First-principles data

monoclinic HfO2 (space group P21/c), Y on Hf's site next to a vacancy of O, on the O site with 3 Hf neighbours at a mean 2.08 Å, net spin 0 μB at charge -1 and 1 μB at charge -2
functional: DFT-r2SCAN
remark: the pair isn't bound at some charges; one charge would lose its carrier to a band; such barriers missed their lab check, and real ones can be far lower
classical electron trapping barrier from configuration-coordinate potential energy curves, defect charge -1 before capture: 0.25 eV

wurtzite GaN, Zn–vacancy complex (ZnGa–VGa), total magnetic moment 3 μB for q = -1 and 2 μB for q = -2
functional: DD-r2SCAN
remark: the spin is unsure; the pair isn't bound at some charges; from an extrapolated curve; such barriers missed their lab check, and real ones can be far lower
classical electron trapping barrier from configuration-coordinate potential energy curves, defect charge -1 before capture: 0.53 eV

diamond-cubic Ge, P–P complex (PGe–PGe), total magnetic moment 1 μB for q = +1 and 0 μB for q = 0
functional: DFT-HSE06
remark: the pair isn't bound at some charges; from an extrapolated curve; such barriers missed their lab check, and real ones can be far lower
classical electron trapping barrier from configuration-coordinate potential energy curves, defect charge +1 before capture: 0.10 eV

hexagonal GeO$_2$, O-site vacancy (VO), net spin moment: 1 μB for charge +1, 0 μB for charge 0, metastable defect configuration for charge 0
functional: HISS
remark: one charge is never the lowest (negative U); such barriers missed their lab check, and real ones can be far lower
classical electron trapping barrier from configuration-coordinate potential energy curves, defect charge +1 before capture: 0.17 eV
nonradiative electron capture barrier in the Marcus approximation, charge state +1 before capture: 0.16 eV
classical hole capture barrier at charge 0 from the configuration coordinate diagram: 2.09 eV
ΔE$_b$ for h⁺ capture (Marcus), initial charge state 0: 1.52 eV

hexagonal La$_2$O$_3$ (space group P$\bar{3}$m1, trigonal), vanadium incorporated on the La sublattice, total magnetic moment 1 μB for q = +1 and 2 μB for q = 0
functional: DD-r2SCAN
remark: the host also self-traps holes; from an extrapolated curve; such barriers missed their lab check, and real ones can be far lower
classical hole capture barrier at charge 0 from the configuration coordinate diagram: 0.58 eV

tetragonal SrTiO$_3$ (space group I4/mcm, tetragonal), Mo incorporated on the Ti sublattice (MoTi), total magnetic moment 0 μB for q = +2 and 1 μB for q = +1
functional: DFT-HSE06
remark: the carrier changes its orbital on the way; depends on the cell's size; may include a distortion of the host itself; from an extrapolated curve; such barriers missed their lab check, and real ones can be far lower
classical electron trapping barrier from configuration-coordinate potential energy curves, defect charge +2 before capture: 0.01 eV

zinc-blende CdTe, Cd-site vacancy (VCd), total magnetic moment 1 μB for q = -1 and 0 μB for q = -2
functional: DFT-r2SCAN
remark: one charge is never the lowest (negative U); from an extrapolated curve; such barriers missed their lab check, and real ones can be far lower
classical hole capture barrier at charge -2 from the configuration coordinate diagram: 0.32 eV

monoclinic ZrO$_2$ (space group P2$_1$/c, monoclinic), La incorporated on the Zr sublattice (LaZr), total magnetic moment 1 μB for q = 0 and 0 μB for q = -1
functional: DFT-r2SCAN
remark: the same atoms are lower as another defect; the host also self-traps holes; from an extrapolated curve; such barriers missed their lab check, and real ones can be far lower
classical hole capture barrier at charge -1 from the configuration coordinate diagram: 0.12 eV
ΔE$_b$ for h⁺ capture (Marcus), initial charge state -1: 0.17 eV

B1 MgO, Mg-site vacancy (VMg), total magnetic moment 2 μB for q = 0 and 1 μB for q = -1
functional: DFT-r2SCAN
remark: less sure for a partly filled level; from an extrapolated curve; such barriers missed their lab check, and real ones can be far lower
classical hole capture barrier at charge -1 from the configuration coordinate diagram: 0.02 eV
ΔE$_b$ for h⁺ capture (Marcus), initial charge state -1: 0.02 eV

CaF$_2$ (space group Fm$\bar{3}$m, cubic), O incorporated on the F sublattice (OF), total magnetic moment 0 μB for q = +1 and 1 μB for q = 0
functional: DD-r2SCAN
remark: a lower electronic state was found; one vibration describes it poorly; the carrier changes its orbital on the way; from an extrapolated curve; such barriers missed their lab check, and real ones can be far lower
classical hole capture barrier at charge 0 from the configuration coordinate diagram: 0.04 eV

zinc-blende GaAs (space group F-43m), O on As's site next to interstitial H, net spin 0 μB at charge +2 and 1 μB at charge +1
functional: DFT-HSE06
remark: one charge is never the lowest (negative U); one vibration describes it poorly; such barriers missed their lab check, and real ones can be far lower
classical hole capture barrier at charge +1 from the configuration coordinate diagram: 0.00 eV
ΔE$_b$ for h⁺ capture (Marcus), initial charge state +1: 0.00 eV

β-Ga2O3 (space group C2/m), Ca on Ga's site next to a vacancy of O, on the Ga site with 6 O neighbours at a mean 2.00 Å and the O site with 3 Ga neighbours at a mean 1.87 Å, net spin 1 μB at charge 0 and 0 μB at charge -1, in a metastable form at charge 0
functional: DD-r2SCAN
remark: one charge is never the lowest (negative U); such barriers missed their lab check, and real ones can be far lower
classical electron trapping barrier from configuration-coordinate potential energy curves, defect charge 0 before capture: 0.15 eV
nonradiative electron capture barrier in the Marcus approximation, charge state 0 before capture: 0.17 eV

corundum (Al$_2$O$_3$), Ge incorporated on the Al sublattice (GeAl), total magnetic moment 0 μB for q = -1 and 1 μB for q = -2
functional: DD-r2SCAN
remark: one charge is never the lowest (negative U); such barriers missed their lab check, and real ones can be far lower
classical electron trapping barrier from configuration-coordinate potential energy curves, defect charge -1 before capture: 0.06 eV
nonradiative electron capture barrier in the Marcus approximation, charge state -1 before capture: 0.04 eV

ZrSiO$_4$ (space group I4$_1$/amd, tetragonal), N incorporated on the O sublattice (NO), total magnetic moment 0 μB for q = +1 and 1 μB for q = 0
functional: HISS
remark: one charge is never the lowest (negative U); the same atoms are lower as another defect; a lower electronic state was found; the carrier changes its orbital on the way; one vibration describes it poorly; from an extrapolated curve; such barriers missed their lab check, and real ones can be far lower
classical electron trapping barrier from configuration-coordinate potential energy curves, defect charge +1 before capture: 0.00 eV

HfZrO4 (space group Pc), S on O's site, on the O site with 2 Hf + 2 Zr neighbours at a mean 2.19 Å, net spin 0 μB at charge +4 and 1 μB at charge +3, in a metastable form at charge +3
functional: HISS
remark: it has rearranged away from the named sites; one charge is never the lowest (negative U); the carrier changes its orbital on the way; one vibration describes it poorly; an unsure charge correction; the host also self-traps holes; such barriers missed their lab check, and real ones can be far lower
classical hole capture barrier at charge +3 from the configuration coordinate diagram: 0.02 eV
ΔE$_b$ for h⁺ capture (Marcus), initial charge state +3: 0.07 eV

InGaZnO$_4$ (space group P2/m, monoclinic), Al–vacancy complex (AlZn–VZn), ordered-cation model, N↑ − N↓ equivalent to 1 μB at q = +2 and 0 μB at q = +1
functional: DFT-r2SCAN
remark: one charge is never the lowest (negative U); from an extrapolated curve; such barriers missed their lab check, and real ones can be far lower
classical electron trapping barrier from configuration-coordinate potential energy curves, defect charge +2 before capture: 0.03 eV
nonradiative electron capture barrier in the Marcus approximation, charge state +2 before capture: 0.07 eV
classical hole capture barrier at charge +1 from the configuration coordinate diagram: 0.24 eV
ΔE$_b$ for h⁺ capture (Marcus), initial charge state +1: 0.26 eV

rutile TiO$_2$, Cr incorporated on the Ti sublattice (CrTi), total magnetic moment 0 μB for q = +2 and 1 μB for q = +1
functional: DFT-HSE06
remark: a lower electronic state was found; depends on the cell's size; the host also self-traps holes; such barriers missed their lab check, and real ones can be far lower
classical hole capture barrier at charge +1 from the configuration coordinate diagram: 0.11 eV
ΔE$_b$ for h⁺ capture (Marcus), initial charge state +1: 0.10 eV

beta-Si$_3$N$_4$ (space group P6$_3$/m, hexagonal), vacancy–H complex (V$_\text{N}$–H$_\text{i}$), nitrogen site having 3 silicon neighbours, mean distance 1.74 Å, excess of spin-up over spin-down worth 1 μB at charge -1 and 0 μB at charge -2, charge -1 relaxed to a metastable form
functional: DFT-r2SCAN
remark: one charge is never the lowest (negative U); such barriers missed their lab check, and real ones can be far lower
classical electron trapping barrier from configuration-coordinate potential energy curves, defect charge -1 before capture: 0.36 eV
nonradiative electron capture barrier in the Marcus approximation, charge state -1 before capture: 0.38 eV
ΔE$_b$ for h⁺ capture (Marcus), initial charge state -2: 0.81 eV

bixbyite In2O3 (space group Ia-3), interstitial N, net spin 0 μB at charge +3 and 1 μB at charge +2
functional: DD-r2SCAN
remark: the host also self-traps holes; such barriers missed their lab check, and real ones can be far lower
classical hole capture barrier at charge +2 from the configuration coordinate diagram: 0.01 eV
ΔE$_b$ for h⁺ capture (Marcus), initial charge state +2: 0.01 eV

quartz (SiO$_2$) (space group P3$_2$21, trigonal), Sn–H complex (Sn$_\text{Si}$–H$_\text{i}$), total magnetic moment 1 μB for q = 0 and 0 μB for q = -1
functional: DFT-HSE06
remark: it has rearranged away from the named sites; the carrier changes its orbital on the way; such barriers missed their lab check, and real ones can be far lower
classical electron trapping barrier from configuration-coordinate potential energy curves, defect charge 0 before capture: 1.26 eV
nonradiative electron capture barrier in the Marcus approximation, charge state 0 before capture: 0.48 eV
ΔE$_b$ for h⁺ capture (Marcus), initial charge state -1: 1.19 eV

rhombohedral LaAlO$_3$ (space group R$\bar{3}$c, rhombohedral), Cu incorporated on the Al sublattice (CuAl), total magnetic moment 2 μB for q = 0 and 1 μB for q = -1
functional: DFT-r2SCAN
remark: from an extrapolated curve; such barriers missed their lab check, and real ones can be far lower
classical electron trapping barrier from configuration-coordinate potential energy curves, defect charge 0 before capture: 0.68 eV

Si2N2O (space group Cmc21), F on O's site, net spin 0 μB at charge +1 and 1 μB at charge 0
functional: DFT-r2SCAN
remark: one charge is never the lowest (negative U); one vibration describes it poorly; from an extrapolated curve; such barriers missed their lab check, and real ones can be far lower
classical electron trapping barrier from configuration-coordinate potential energy curves, defect charge +1 before capture: 0.27 eV
nonradiative electron capture barrier in the Marcus approximation, charge state +1 before capture: 0.09 eV
ΔE$_b$ for h⁺ capture (Marcus), initial charge state 0: 0.08 eV

rutile SnO2 (space group P42/mnm), In on Sn's site, net spin 1 μB at charge 0 and 0 μB at charge -1
functional: DFT-HSE06
remark: such barriers missed their lab check, and real ones can be far lower
classical electron trapping barrier from configuration-coordinate potential energy curves, defect charge 0 before capture: 0.21 eV

wurtzite AlN, Si–vacancy complex (SiAl–VAl), net spin moment: 2 μB for charge +2, 3 μB for charge +1, metastable defect configuration for charge +2
functional: DFT-r2SCAN
remark: may be a broken-symmetry spin state; the spin is unsure; the pair isn't bound at some charges; one charge would lose its carrier to a band; such barriers missed their lab check, and real ones can be far lower
classical hole capture barrier at charge +1 from the configuration coordinate diagram: 0.36 eV